Y4ZnC2Bi in P-6m2, (11-20) surface, 5.4 Å film | DFT-r2SCAN | calculated Eg 0.00 eV
tetragonal strontium manganese palladium arsenide (SrMnPdAs2) in I-4m2 | PBEsol+DMFT | calculated Eg 0.00 eV
InBiS2 in C2/m, (010) surface, 5.6 Å film | DFT-HSE06 | calculated Eg 1.13 eV
tetragonal rhodium zinc germanide (Rh2ZnGe) in P4/mmm, (110)-oriented surface, 4.2 Å thick | HSEsol | calculated Eg 0.00 eV
intermetallic Nb2Co3Sn, (10-10) film, ~9 Å thick, indexed on the ordered crystal's axes | DFT-HSE06 | calculated Eg 0.00 eV
orthorhombic intermetallic RuFeIr4 in Pmmm, (110)-oriented surface, 6.5 Å thick | HSE03 | calculated Eg 0.00 eV
tetragonal intermetallic Nb3W4Mo in P4mm, (110)-oriented surface, 9.0 Å thick | DFT-HSE06 | calculated Eg 0.00 eV
TaCo in P63/mmc | DFT-HSE06 | calculated Eg 0.00 eV
monoclinic lanthanum nickel silicide (La2Ni3Si2) in C2/m, (110)-oriented surface, 10.4 Å thick | DFT (LDA) | calculated Eg 0.00 eV
cubic intermetallic TiVRuSn in F-43m, (110)-oriented surface, 8.9 Å thick | DFT-HSE06 | calculated Eg 0.00 eV
Nb5IrRh4 in P4/mmm, (101) surface, 11.2 Å film | DFT-r2SCAN | calculated Eg 0.00 eV
monoclinic intermetallic Pt4Ni5 in C2/m | PBEsol+DMFT | calculated Eg 0.00 eV
hexagonal yttrium gold silicide (YAuSi) in P-62m | DFT-HSE06 | calculated Eg 0.00 eV
CsZnI3 in C2/m | DFT-PBEsol | calculated Eg 3.00 eV
orthorhombic intermetallic WPd2 in Immm, (100)-oriented surface, 4.1 Å thick | DFT-r2SCAN | calculated Eg 0.00 eV
hexagonal lithium borocarbide in P63/mmc, (11-20)-oriented surface, 8.2 Å thick | HSE06@PBE | calculated Eg 1.77 eV
AgCd2InSe4 in Fmm2 | HSEsol | calculated Eg 1.07 eV
Ti4CoSn in P4/mcc, (101) surface, 8.0 Å film | DFT-HSE06 | calculated Eg 0.00 eV
La2Pd2Ge in P4/mbm, (100) surface, 11.3 Å film | DFT-HSE06 | calculated Eg 0.00 eV
tetragonal intermetallic Ti2MoAu in P4/mmm, (110)-oriented surface, 11.3 Å thick | DFT-r2SCAN | calculated Eg 0.00 eV
tetragonal lanthanum yttrium selenide (La4YSe5) in I4/m | HSE12s | calculated Eg 0.00 eV
ZrTaCSn in P-3m1 | DFT-r2SCAN | calculated Eg 0.00 eV
tetragonal magnesium molybdenum silicide (MgMo2Si2) in P4/mbm, (100)-oriented surface, 13.2 Å thick | DFT-r2SCAN | calculated Eg 0.00 eV
cubic intermetallic PdGa in P213, (001)-oriented surface, 7.3 Å thick | DFT-HSE06 | calculated Eg 0.00 eV
orthorhombic intermetallic CoIn2 in Fddd | HISS | calculated Eg 0.00 eV
Ga2AlInAs3Sb in Cm | SCAN | calculated Eg 0.30 eV
cubic intermetallic MgAg2Zn in Fm-3m, (110)-oriented surface, 9.0 Å thick | DFT-HSE06 | calculated Eg 0.00 eV
tetragonal intermetallic Sc3RuAg2 in P4/mmm | TASK | calculated Eg 0.00 eV
rhombohedral rubidium lithium indium chloride (RbLi2InCl6) in R-3, (11-20)-oriented surface, 6.4 Å thick | HSEsol+SOC | calculated Eg 4.69 eV
tetragonal intermetallic Sc2MoGa5 in I4mm, (100)-oriented surface, 15.3 Å thick | DFT-PBEsol | calculated Eg 0.00 eV
tetragonal RaAgPoF in P4/nmm, (100)-oriented surface, 9.4 Å thick | DFT-PBEsol | calculated Eg 0.60 eV
BaMg2TeS2 in Immm | DFT-HSE06 | calculated Eg 1.91 eV